Q: What does hybrid DFT (HSE06) give for Ta on Ti's site in rutile TiO2 (P42/mnm) (charge 0, spin 1/2, about C2v symmetry, nucleus: Ti with 6 O at 1.86 to 2.03 Å, 2.86 Å from the atom with the most spin, the higher in isotropic coupling's size of 2 such) (remark: hardly checked against measurements for such a metal; the defect's images may have set the spin's place; much of the isotropic part may be the PAW potential's error; the orbital term is left out, and may be large)?
A: The principal ⁴⁷Ti hyperfine value (smallest in size) is -0.67 MHz, the principal ⁴⁷Ti hyperfine value (middle in size) is 1.64 MHz, the principal ⁴⁷Ti hyperfine value (largest in size) is 3.16 MHz and the core-polarization part of the isotropic ⁴⁷Ti hyperfine coupling is 4.38 MHz.

Q: What does hybrid DFT (HSE06) give for Pt_{Ti} in antiferrodistortive SrTiO3 (charge +1, spin 1/2, about C1 symmetry, nucleus: Ti with 6 O at 1.84 to 2.07 Å, 3.98 Å from the atom with the most spin) (remark: hardly checked against measurements for such a metal; some of the distortion may be the host's own)?
A: The principal ⁴⁷Ti hyperfine value (smallest in size) is 0.62 MHz, the principal ⁴⁷Ti hyperfine value (middle in size) is 0.64 MHz, the principal ⁴⁷Ti hyperfine value (largest in size) is 0.72 MHz and the core-polarization part of the isotropic ⁴⁷Ti hyperfine coupling is -0.23 MHz.

Q: What does hybrid DFT (HSE06) give for Ti_{Al}-C_{N} in wurtzite AlN (charge +1, spin 1/2, about C3v symmetry, nucleus: Ti with 3 N at 1.92 Å and 1 C at 1.97 Å, part of the defect, 1.97 Å from the atom with the most spin) (remark: transition-metal guests' couplings missed their lab check; much of the isotropic part may be the PAW potential's error; the orbital term is left out, and may be large)?
A: The principal ⁴⁷Ti hyperfine value (smallest in size) is -88.0 MHz, the principal ⁴⁷Ti hyperfine value (middle in size) is -88.0 MHz, the principal ⁴⁷Ti hyperfine value (largest in size) is -112 MHz and the core-polarization part of the isotropic ⁴⁷Ti hyperfine coupling is 9.06 MHz.